## PbCdF6 in R-3
r2SCAN results
ρ: 5.76 g/cc
energy relative to the most stable decomposition products: -21 meV/atom
atomization energy per atom: 3.39 eV atom⁻¹